First-principles data

(010)-oriented orthorhombic Ti₃Sn surface, terminated by Sn over Ti / r2SCAN meta-GGA / surface energy 1.49 J/m²
(112̄0)-oriented 2H-silver cobalt oxide surface, terminated by AgCoO₂ over AgCoO₂, from the bulk band edges / r²SCAN+U / electron affinity 3.78 eV
(101)-oriented Sr₂Ti₂O₅ surface [P4/mmm, No. 123], terminated by a half-occupied layer of Sr over TiO / r2SCAN meta-GGA / outer atoms move out from slab middle (Sr) -0.29 Å
α-quartz silicon dioxide, vacancy–Zr defect pair (v_Si–Zr_Si) / HSE06 hybrid DFT (remark: a lower state of Zr_Si–v_Si(+1) may be missing; Zr_Si–v_Si can rearrange into a lower defect) / binding energy (positive if they attract) (Zr_Si(0) + v_Si(0) + h⁺ → Zr_Si–v_Si(+1)) 3.56 eV
A15 V₃Co, neutral missing Co atom, Co-rich / r2SCAN meta-GGA / defect formation energy 3.85 eV
CaMg₃(CO₃)₄ [R32, No. 155], Li replacing Mg / r²SCAN with HSE06 band edges / transition level above valence band (0/-1) 2.01 eV / transition level below conduction band (0/-1) 5.03 eV
Cs2Ac2ZrSe6 [C2/m], Nb on Zr's site / HSE06 hybrid DFT / transition level above valence band (+1/0) 1.30 eV / transition level below conduction band (+1/0) 1.38 eV / transition level above valence band (0/-1) 1.98 eV / transition level below conduction band (0/-1) 0.70 eV
(001)-oriented Fe₅B₂P surface [I4/mcm, No. 140], terminated by P over 2 Fe / r2SCAN meta-GGA / work function 5.03 eV